When a Cl atom (bonded to Hf, and to La of the surface; one of 2 alike) of intact adsorbed HfCl4 on La2O3(0001) (hexagonal phase, clean surface) (surface concentration Γ = 0.83 nm⁻²) is calculated with r2SCAN+rVV10, the interatomic distance between bonded Cl and Hf atoms is 2.42 angstrom, the Cl–La bond length to the surface is 3.18 angstrom and the height above the topmost non-hydrogen atom of the adsorbate-free surface is 2.6 angstrom.